zincite (zinc oxide), sulfur substitutional on oxygen next to a zinc vacancy, charge +1, spin 1/2, about C1 symmetry, nucleus: Zn with 3 O at 1.95 to 1.96 Å and 1 S at 2.42 Å, 2.42 Å from the atom with the most spin by HSE06 hybrid DFT => ⁶⁷Zn quadrupolar coupling constant CQ 23.7 MHz, asymmetry of the EFG tensor 0.15, local spin population from Voronoi analysis 0.009 electrons, net s-electron spin within the atom's projector augmented-wave sphere -0.002 electrons, integrated p spin density inside the atomic PAW sphere -0.001 electrons, d-orbital spin population in the atom's PAW sphere 0.005 electrons